Calculated properties

Formula & Symmetry & System & Theory & Remark & Result & lab value \\
\hline
tetragonal HfSi5N8 & I-4 & - & GFN1-xTB (tight binding) & doubtful: the cell is unstable against strain in DFT & elastic modulus C44 80.95 GPa; isotropic Poisson ratio (VRH) 0.343; aggregate compressional wave velocity VP 7.739 km s⁻¹; transverse elastic wave velocity in the polycrystal 3.781 km s⁻¹; Debye temperature from elastic constants 568.0 K & - \\
trigonal Mg4Se3Te & P3m1 & - & PET-MAD-S 1.6 (machine-learned potential) & - & softest optical mode frequency at q = 0 (negative if unstable) 36.54 cm⁻¹ & - \\
monoclinic SnGe2SiO8 & C2/m & under biaxial strain of -0.5% in the (001) plane & MACE-MPA-0 (machine-learned potential) & - & atomic volume 9.9 Å³ per atom & - \\
PtRuNi2Si4 & Pm & - & GGA-PBE & - & atomic volume 13.4 Å³ per atom & - \\
orthorhombic Ga3P2As & Imm2 & - & GW (G0W0 from PBE) & - & computed minimum direct band gap 1.895 eV & - \\
tetragonal CuCd2Tl2O6 & I4/mmm & - & GGA-PBE & - & atomic volume 14.1 Å³ per atom & - \\
monoclinic SnHfSr2Se6 & C2/m & at p = 1.5 GPa & GGA-PBE & - & atomic volume 27.6 Å³ per atom & - \\
hexagonal Sn2SrPbO6 & P-6m2 & - & LAK & - & average electron effective mass 0.69 m₀ & - \\
rhombohedral Al4P3As & R3m & applied [1-100]–[0001] shear of +2.25% & GGA-PBE & - & directionally averaged hole effective mass (harmonic mean) 0.337 m₀; elastic strain energy 1.374 meV atom⁻¹; shear stress 0.917 GPa & - \\
cubic PbBa3O & Pm-3m & keeping the Sr3PbO lattice & CHGNet 0.3.0 (machine-learned potential) & - & G_VRH 17.69 GPa; Hill-averaged Young's modulus 48.83 GPa; elastic modulus C11 119.4 GPa; elastic modulus C12 42.55 GPa; elastic modulus C44 9.89 GPa; isotropic Poisson ratio (VRH) 0.381 & - \\
Rh2O3(II)-type indium(III) oxide & - & - & DFT-LDA & doubtful: it includes the strain energy of another functional's geometry & E_f -1.79 eV/atom & In2O3 (Ia-3): formation enthalpy -221.3 kcal/mol (298 K) \\
Li8GeO6 & R-3 & -0.8% biaxial strain in the (0001) plane & GGA-PBE & - & average electron effective mass 0.66 m₀ & - \\